1. FrAu3S2 [P-3m1, No. 164]: PET-MAD-S 1.6 (machine-learned potential) lowest optical phonon at the zone centre (negative if imaginary) 34.45 cm⁻¹
2. gallium(II) sulfide (GaS) [Pnnm, No. 58]: PBEsol lowest optical phonon at the zone centre (negative if imaginary) 62.39 cm⁻¹
3. Hf3TiS8 [C2/m]: r2SCAN lowest optical phonon at the zone centre (negative if imaginary) 47.86 cm⁻¹
4. Cd4SSe3 [Pm], +1.6% biaxial strain in the (001) plane, other dimensions held: r2SCAN lowest optical phonon at the zone centre (negative if imaginary) 37.68 cm⁻¹
5. Tl2SnSTe2 [P3m1, No. 156]: PET-OMAD-S (machine-learned potential) lowest optical phonon at the zone centre (negative if imaginary) 46.61 cm⁻¹
6. TiRu3 [P63/mmc], on the lattice of MoRu3: r2SCAN lowest optical phonon at the zone centre (negative if imaginary) 84.97 cm⁻¹
7. MgBe5S2Te4 [P3m1, No. 156], [0001] axis strained uniaxially by +3%: CHGNet 0.3.0+D3(BJ) (machine-learned potential) lowest optical phonon at the zone centre (negative if imaginary) 30.23 cm⁻¹
8. Bi4Sb2S3 [P-3m1, No. 164]: rVV10 lowest optical phonon at the zone centre (negative if imaginary) -53.75 cm⁻¹
9. CsTl2I3 [P-3m1, No. 164], at the lattice parameters of CsK2I3: r2SCAN lowest optical phonon at the zone centre (negative if imaginary) 26.45 cm⁻¹
10. PbSi3CGe3 [Amm2, No. 38], +2.25% (010) biaxial strain, out-of-plane dimension fixed: HSE06 lowest optical phonon at the zone centre (negative if imaginary) 53.77 cm⁻¹
11. LuCuGe [P63/mmc, No. 194]: r2SCAN lowest optical phonon at the zone centre (negative if imaginary) -79.63 cm⁻¹
12. GdOF [R-3m]: PBEsol lowest optical phonon at the zone centre (negative if imaginary) 99.59 cm⁻¹
13. Cs2TlCl3 [Immm], +1.5% biaxial strain in the (001) plane, other dimensions held: HSE06 lowest optical phonon at the zone centre (negative if imaginary) -52.21 cm⁻¹
14. CdHgSe2 [R3m]: vdW-DF2 lowest optical phonon at the zone centre (negative if imaginary) 15.63 cm⁻¹
15. SrCd2O3 [Immm, No. 71]: r2SCAN lowest optical phonon at the zone centre (negative if imaginary) -125.6 cm⁻¹
16. CaMn2O8 [P-3m1, No. 164]: rVV10 lowest optical phonon at the zone centre (negative if imaginary) 52.23 cm⁻¹
17. CdSnZn2Te4 [C2/m, No. 12], +3% (010) biaxial strain, out-of-plane dimension fixed: PET-OMat-S (machine-learned potential) lowest optical phonon at the zone centre (negative if imaginary) -51.39 cm⁻¹
18. ordered Nb0.5Ta0.5Mo2 [Cmmm, No. 65]: PET-OMat-S (machine-learned potential) lowest optical phonon at the zone centre (negative if imaginary) 154.9 cm⁻¹
19. AgCu2Al [Pmm2, No. 25]: PBEsol lowest optical phonon at the zone centre (negative if imaginary) 117.2 cm⁻¹
20. NaICl2 [C2/c, No. 15]: MACE-MPA-0 (machine-learned potential) lowest optical phonon at the zone centre (negative if imaginary) 34.53 cm⁻¹
21. Cu2Bi2O2SSe [P4mm, No. 99]: rVV10 lowest optical phonon at the zone centre (negative if imaginary) 42.43 cm⁻¹
22. In3GaN2As2 [Cm, No. 8], +0.5% (010) biaxial strain: GAM lowest optical phonon at the zone centre (negative if imaginary) 54.09 cm⁻¹
23. BAl3Sb4 [R3m, No. 160]: MACE-MPA-0 (machine-learned potential) lowest optical phonon at the zone centre (negative if imaginary) 42.46 cm⁻¹
24. strontium hexafluorotitanate (SrTiF6) [R-3m, No. 166]: SOGGA lowest optical phonon at the zone centre (negative if imaginary) -40.58 cm⁻¹, mean electronic relative permittivity 2.687, long-wavelength refractive index (mean over directions) 1.639, birefringence (extraordinary less ordinary index) 0.045